Calculated properties

CoNi₃Cu₂ (P2/m, monoclinic) / PBEsol / wavenumber of the lowest-lying optical phonon at the Brillouin zone centre (negative if imaginary) 119.3 cm-1
Cd2GeSiAs4 (I-42m) / LDA / wavenumber of the lowest-lying optical phonon at the Brillouin zone centre (negative if imaginary) 43.04 cm-1
Ni3Ag2Bi (P-6m2), on the lattice of Ni3In2Bi / PBEsol / wavenumber of the lowest-lying optical phonon at the Brillouin zone centre (negative if imaginary) 34.68 cm-1
HgIn₄Sb₄Se (R3m, rhombohedral) / PBEsol / wavenumber of the lowest-lying optical phonon at the Brillouin zone centre (negative if imaginary) 19.69 cm-1
Sr2Sc2Si2O (I4/mmm) / SevenNet-l3i5 (machine-learned potential) / wavenumber of the lowest-lying optical phonon at the Brillouin zone centre (negative if imaginary) 17.59 cm-1
In₄AlSb₅ (I4̄m2, tetragonal), +2.25% [110]/[001] shear strain / PBEsol+D3(BJ) / wavenumber of the lowest-lying optical phonon at the Brillouin zone centre (negative if imaginary) 32.51 cm-1
Al₅As₂Sb₃ (I4̄m2, tetragonal), +2% isotropic strain within the (001) plane / r²SCAN / wavenumber of the lowest-lying optical phonon at the Brillouin zone centre (negative if imaginary) 58.83 cm-1 / mean phonon thermal conductivity κ_ph at a temperature of 300 K 37.70 W m⁻¹ K⁻¹ / in-plane (⊥ c) lattice thermal conductivity at 300 K 44.50 W m⁻¹ K⁻¹ / isotopically pure lattice thermal conductivity κ_pure at 300 K, averaged over x, y and z 38.92 W m⁻¹ K⁻¹
Mg5ZnTe6 (P-31m) / HSE06 / wavenumber of the lowest-lying optical phonon at the Brillouin zone centre (negative if imaginary) 49.67 cm-1
Be₂CdZn₂S₅ (R3m, rhombohedral), +3% isotropic strain within the (112̄0) plane / PBEsol / wavenumber of the lowest-lying optical phonon at the Brillouin zone centre (negative if imaginary) 44.59 cm-1
Na₃Ca₃P₂Sb (P6̄2m, hexagonal) / r²SCAN / wavenumber of the lowest-lying optical phonon at the Brillouin zone centre (negative if imaginary) 102.4 cm-1
TiMoVCrC2 (P4mm) / MACE-MPA-0 (machine-learned potential) / wavenumber of the lowest-lying optical phonon at the Brillouin zone centre (negative if imaginary) 168.7 cm-1
cubic BaMoO₃, ε_[111] = -3%, uniaxial / SG4 / wavenumber of the lowest-lying optical phonon at the Brillouin zone centre (negative if imaginary) 132.9 cm-1
Ag₂CdSiSSe₃ (Cm, monoclinic), -1% isotropic strain within the (001) plane / r²SCAN / wavenumber of the lowest-lying optical phonon at the Brillouin zone centre (negative if imaginary) 29.22 cm-1
Nb3Au (Pm-3n), +3% biaxial strain in the (111) plane, other dimensions held / PET-OMat-S (machine-learned potential) / wavenumber of the lowest-lying optical phonon at the Brillouin zone centre (negative if imaginary) 54.76 cm-1
Hf₂WCu (P4/mmm, tetragonal) / PET-OMAD-S (machine-learned potential) / wavenumber of the lowest-lying optical phonon at the Brillouin zone centre (negative if imaginary) 84.38 cm-1
Ta₅Re (P4/mmm, tetragonal) / PBEsol / wavenumber of the lowest-lying optical phonon at the Brillouin zone centre (negative if imaginary) 77.40 cm-1
Tl₄BiSb₃ (I4/mmm, tetragonal) / LDA / wavenumber of the lowest-lying optical phonon at the Brillouin zone centre (negative if imaginary) -67.75 cm-1
Al₄PAs₂Sb (I4̄, tetragonal) / GFN1-xTB (tight binding) / wavenumber of the lowest-lying optical phonon at the Brillouin zone centre (negative if imaginary) 43.83 cm-1
Ta2AlC (R3m) / r²SCAN / wavenumber of the lowest-lying optical phonon at the Brillouin zone centre (negative if imaginary) 133.4 cm-1
SnSiO₄ (Pnc2, orthorhombic) / r2SCAN+D3(BJ)-ATM / wavenumber of the lowest-lying optical phonon at the Brillouin zone centre (negative if imaginary) 156.6 cm-1 / average high-frequency dielectric constant 3.805 / n_avg (long-wavelength limit, mean over directions) 1.951
MgScCu₃Ag (R3m, rhombohedral) / HSE06 / wavenumber of the lowest-lying optical phonon at the Brillouin zone centre (negative if imaginary) 74.40 cm-1
KNaMg2Ge4O10F2 (C2/m) / PBEsol / wavenumber of the lowest-lying optical phonon at the Brillouin zone centre (negative if imaginary) 58.28 cm-1 / average high-frequency dielectric constant 2.784 / n_avg (long-wavelength limit, mean over directions) 1.669
TiSn₂S₆ (P3̄1m, trigonal) / HSE06+D3(BJ) / wavenumber of the lowest-lying optical phonon at the Brillouin zone centre (negative if imaginary) -46.80 cm-1
Ca₄Bi₆O₁₃ (Amm2, orthorhombic), P = 5 GPa / PBEsol / wavenumber of the lowest-lying optical phonon at the Brillouin zone centre (negative if imaginary) 54.05 cm-1
Ga₅Al₂P₃Sb₄ (R3m, rhombohedral) / PBEsol / wavenumber of the lowest-lying optical phonon at the Brillouin zone centre (negative if imaginary) 29.05 cm-1
Si₇C (Amm2, orthorhombic), +3.38% [100]/[001] shear strain / MACE-MPA-0 (machine-learned potential) / wavenumber of the lowest-lying optical phonon at the Brillouin zone centre (negative if imaginary) 104.2 cm-1
scandium(III) sulfide (Sc₂S₃) (Immm, orthorhombic), constrained to the Sc₂Se₃ lattice / LDA / wavenumber of the lowest-lying optical phonon at the Brillouin zone centre (negative if imaginary) 103.2 cm-1
cadmium germanium nitride (CdGeN₂) (I4̄2d, tetragonal) / r²SCAN / wavenumber of the lowest-lying optical phonon at the Brillouin zone centre (negative if imaginary) 118.5 cm-1
MgZnK₂F₆ (Fm3̄m, cubic) / PET-MAD-S 1.6 (machine-learned potential) / wavenumber of the lowest-lying optical phonon at the Brillouin zone centre (negative if imaginary) 90.99 cm-1
AgCuAl₂S₂Te₂ (C2, monoclinic) / r²SCAN / wavenumber of the lowest-lying optical phonon at the Brillouin zone centre (negative if imaginary) 34.57 cm-1
RbCaH₂F (P4/mmm, tetragonal), ε_[100] = +1.6%, uniaxial / PBEsol / wavenumber of the lowest-lying optical phonon at the Brillouin zone centre (negative if imaginary) 58.55 cm-1 / average high-frequency dielectric constant 2.885 / n_avg (long-wavelength limit, mean over directions) 1.698
Ba3GeSe5 (I4/mcm) / PBEsol / wavenumber of the lowest-lying optical phonon at the Brillouin zone centre (negative if imaginary) 28.76 cm-1